Calculated properties

a-SiO₂/largely crystalline HfO₂ stack with a dipole layer of 50% Ce/50% Yb oxide, 3.6×10¹⁴ cations cm⁻² / r²SCAN (remark: a learned potential made the glass; this method failed its lab check) / V_t shift -0.228 V / extra thickness 1.402 Å / energy relative to the crystalline oxide, normalised per cation 0.380 eV
amorphous SiO₂/largely crystalline HfO₂ with a mixed oxide layer of 50% Ra and 50% Zr / r²SCAN (remark: a learned potential made the glass) / V_t shift -0.737 V / extra thickness 3.218 Å / energy relative to the crystalline oxide, normalised per cation -0.601 eV
amorphous SiO2/largely crystalline HfO2 with an oxide layer of 50% Ac and 50% Ce, at 3.6×10¹⁴ cations/cm² / r²SCAN (remark: a learned potential made the glass; this method failed its lab check) / V_t shift -0.385 V / extra thickness 1.640 Å / energy relative to the crystalline oxide, normalised per cation -0.148 eV
amorphous SiO₂/largely crystalline HfO₂ with a mixed oxide layer of 50% Nd and 50% P / r²SCAN (remark: a learned potential made the glass) / V_t shift -0.519 V / extra thickness 3.255 Å / energy relative to the crystalline oxide, normalised per cation -0.881 eV
amorphous SiO2/largely crystalline HfO2 with an oxide layer of 50% Ga and 50% Sr / r²SCAN (remark: a learned potential made the glass) / V_t shift -0.615 V / extra thickness 2.273 Å / energy relative to the crystalline oxide, normalised per cation -0.529 eV